{"compound": "bare Cu(111) against ZrO2(-111) (monoclinic, hydroxylated, 4.5 bridging OH per nm²)", "system": "initial uptake of Hf(NO3)4 with no inhibitor, precursor gas at 10 Pa", "method": "transition-state theory on r2SCAN+rVV10 (no better than guessing on published processes)", "remark": "this method missed its lab check on sticking probabilities; first steps on ideal surfaces, not a film's selectivity; this approach missed its lab check on selectivity; uptake on Cu(111) may be too high; uptake on ZrO2 may be too high", "lg of the substrate-to-substrate uptake rate ratio, Cu(111) divided by ZrO2, T = 150 °C": 0.0, "lg of the substrate-to-substrate uptake rate ratio, Cu(111) divided by ZrO2, T = 250 °C": 0.0, "lg of the substrate-to-substrate uptake rate ratio, Cu(111) divided by ZrO2, T = 350 °C": 0.0}